Calculated properties

Ge(100)-(2×1), with one OH and one H on each dimer, and every OH on the same side of the row, O atom (in HO4Ru; bonded to Ru, and to 2 Ge of the surface) of reacted RuO4 (turned into HO4Ru (with H from the slab, on Ge)), coverage 0.78 per nm²; r2SCAN+rVV10 (remark: other products may be lower); O-Ru bond distance: 2.10 Å; minimum O–Ge bond distance to the substrate: 1.83 Å; longest O–Ge bond length to the surface: 1.87 Å; vertical position with respect to the top non-H surface atom prior to adsorption: -0.9 Å